First-principles data

a single Al adatom on Si(111), with one CH3 on each top Si atom (without surface reaction) was studied in PBEsol (remark: the same calculation in r2SCAN+rVV10 missed its lab check), where its binding energy against the free atom (positive if bound) equals 0.26 eV.
Within r2SCAN+rVV10, a single Mo adatom on uncoated TiN(100) (without surface reaction) (remark: this method missed its lab check) is found to have a binding energy against the free atom (positive if bound) of 1.99 eV.